We ran r²SCAN on a Ga atom (bonded to 4 O and 1 H; to 4 O without the defect; 2.03 Å from the defect) at interstitial H (charge -1; as H on metal; nearest metals Zn at 1.7 Å, Ga at 2.0 Å, Zn at 2.0 Å, Ga at 3.1 Å and Zn at 3.2 Å) in In-Ga-Zn oxide (amorphous, 2:1:2 metal atomic ratio) (remark: such values missed their lab check; a learned potential made the glass; usually not the lowest form at this charge) and found that its quadrupole coupling C_Q of ⁷¹Ga is -23.7 MHz and its field-gradient asymmetry η is 0.36.

When a Ga atom (bonded to 5 O at 1.87 to 2.00 Å) in amorphous In-Ga-Zn oxide (In:Ga:Zn = 1:4:1) (defect-free, quenched sample 6) is calculated with r²SCAN (remark: such values missed their lab check; a learned potential made the glass), the quadrupole coupling C_Q of ⁷¹Ga is 9.0 MHz and the field-gradient asymmetry η is 0.78.